CoHfF6 (R-3) | WC | density of states N(E) averaged over approximately E_F ± 0.2 eV: 0.946 states/eV per atom | spin polarisation of the electronic states near the Fermi level: -100 % | largest atomic spin magnetic moment: 2.644 Bohr magnetons
Zr3HfO8 (Pmm2) | PBEsol | m_e*: 0.79 m₀
In2Al6As7Bi (P3m1) | PBEsol | V/N: 25.1 A^3/atom
Na2MgHgF6 (R3), R3 order with 77% unlike pairs | HSE06 | calculated energy band gap: 4.79 eV
PbTiGeO5 (C2/c) | r2SCAN | calculated energy band gap: 2.24 eV
Y2TaAs3O (Immm) | HSE06 | V/N: 21.1 A^3/atom
TiZr6Bi (P3) | HSEsol | calculated energy band gap: 0.00 eV
FeWO4Cl (Pmmn), spins parallel | LDA+U | largest atomic spin magnetic moment: 3.833 Bohr magnetons
Sr4In3AuN4 (I4mm), +1.5% biaxial strain in the (001) plane | r2SCAN | density of states N(E) averaged over approximately E_F ± 0.4 eV: 0.352 states/eV per atom | energy difference ΔE with respect to the unstrained lattice: 3.139 meV/atom | average in-plane stress (σ_xx + σ_yy)/2 (tensile > 0): 1.772 GPa
AuS2Cl (C2221), +1% uniaxial strain along [100] | TASK | hole eff. mass (directional harmonic avg.): 1.458 m₀
WTiSSe2Te (P3m1) | PBEsol+DMFT | largest screened d-shell local moment in the paramagnetic phase: 0.119 Bohr magnetons | largest unscreened (instantaneous) d-shell local moment: 1.484 Bohr magnetons | quasi-particle mass in units of the bare band mass: 1.075
InGaPAs (Pmm2), -0.8% biaxial strain in the (001) plane | r2SCAN | calculated smallest direct gap: 0.760 eV